Calculated properties

We ran rev-vdW-DF2 on FeOCl-type TiNBr and found that its density is 4.28 g/cm³ and its energy above competing phases is -28 meV/atom.